DFT results

La3Pd2PtIn3 (P-62m, hexagonal)
functional: DFT-r2SCAN
ΔH_f: -0.94 eV atom⁻¹

Rh5Zn4Si (P4/mmm, tetragonal)
functional: DFT-r2SCAN
ΔH_f: -0.57 eV atom⁻¹

Mo2Ni3Ge (P63/mmc)
functional: DFT-r2SCAN
ΔH_f: -0.18 eV atom⁻¹

CaHg4F12 (I4/mmm, tetragonal)
functional: DFT-r2SCAN
ΔH_f: -1.85 eV atom⁻¹

Ta2Ni3Pt2 (C2/m)
functional: DFT-r2SCAN
ΔH_f: -0.54 eV atom⁻¹

Ac(OH)2I (P2_1/m, monoclinic)
functional: r2SCAN+rVV10
ΔH_f: -2.16 eV atom⁻¹

C4H15N5O5S (P-1, triclinic)
functional: r2SCAN+rVV10
ΔH_f: -0.57 eV atom⁻¹

Hf2CuAs3 (P-4m2)
functional: DFT-r2SCAN
ΔH_f: -0.73 eV atom⁻¹

Rh3Zn2Ga (Cmmm, orthorhombic)
functional: DFT-r2SCAN
ΔH_f: -0.60 eV atom⁻¹

Rb6SiF12 (R-3, rhombohedral)
functional: DFT-r2SCAN
ΔH_f: -2.78 eV atom⁻¹

C34H28N4 (C2/m, monoclinic)
functional: r2SCAN+rVV10
ΔH_f: 0.02 eV atom⁻¹

CaAg5 (F-43m, cubic)
functional: DFT-r2SCAN
ΔH_f: -0.15 eV atom⁻¹